Calculated properties

Within revPBE, InSc<sub>2</sub>YN<sub>4</sub> (R3m) (ε<sub>biax</sub> = -3.6% in the (0001) plane) is found to have a calculated lowest direct band-gap energy E<sub>dir</sub> of 1.265 eV.
ScGa<sub>3</sub>O<sub>6</sub> (R3) was studied in r²SCAN, where its unit-cell edge length a equals 5.071 Å, its cell length c equals 13.66 Å, its calculated density equals 5.735 g/cm³ and its average distance from each atom to its closest neighbor equals 1.941 Å.
Within GGA-PBE, zinc blende indium phosphide (F-43m) (ε<sub>biax</sub> = -2% in the (001) plane) is found to have a strain-induced change in total energy of 5.823 meV per atom and an average of the two in-plane principal stresses (tension taken as positive) of -1.797 GPa.
Within PET-OMat-S (machine-learned potential), PbAu<sub>4</sub>SiP<sub>2</sub>As<sub>2</sub> (Amm2) is found to have a formation energy per atom of 0.1 eV per atom.
Zn<sub>2</sub>CdO<sub>3</sub> (P6<sub>3</sub>mc) (+0.8% strain applied along the [0001] axis) was studied in r²SCAN, where its strain-induced change in total energy equals 0.369 meV per atom and its σ<sub>uniaxial</sub> (tensile > 0) equals 1.122 GPa.
Within PET-OMAD-S+D3(BJ) (machine-learned potential), TiZrN<sub>2</sub>O (Cc) (ε<sub>biax</sub> = -2% in the (001) plane) is found to have a volume per atom of 11 Å3/atom.
Within PET-OMat-S (machine-learned potential), RuCoHfSi<sub>2</sub> (Cmme) (remark: without LO-TO splitting) is found to have an ω<sub>max</sub>(Γ) of 499 1/cm.
Within mBJ, ordered PbHf<sub>0.5</sub>Ti<sub>0.5</sub>O<sub>3</sub> (Fm-3m) ((001) biaxial strain, ε<sub>∥</sub> = +2%, ε<sub>⊥</sub> = 0) is found to have a calculated band gap E<sub>g</sub> of 3.1 eV.